{"formula": "ScHf3P2", "sg": "P-4m2, No. 115", "xc": "GGA-PBEsol", "E_f [eV per atom]": -0.95}
{"formula": "MnSe", "sg": "P-3m1, No. 164", "case": "+2% biaxial strain in the (0001) plane", "lab value": "unstrained MnSe (Fm-3m): refractive index 2.83 (long-wavelength limit, n infinity)", "xc": "HSE06", "strong-absorption onset (α = 10 μm⁻¹) [eV]": 3.253, "reflectivity R(λ = 589 nm) [%]": 19.78, "refractive index n (λ = 589 nm)": 2.602, "k (589 nm)": 0.000, "refractive index n (λ = 193 nm)": 2.181, "k (193 nm)": 1.210}
{"formula": "ScTaP2", "sg": "P4/mmm", "xc": "PET-OMAD-S (machine-learned potential)", "stiffness matrix element C44 [GPa]": 35.73, "Voigt-Reuss-Hill Poisson ratio ν_VRH": 0.307, "aggregate compressional wave velocity V_P [km s⁻¹]": 5.558, "transverse elastic wave velocity in the polycrystal [km s⁻¹]": 2.933, "θ_D^el [K]": 383.6}
{"formula": "MoWSc2", "sg": "P4mm, No. 99", "xc": "MACE-MPA-0 (machine-learned potential)", "remark": "without LO-TO splitting", "highest-frequency Γ mode without LO–TO splitting [cm⁻¹]": 215}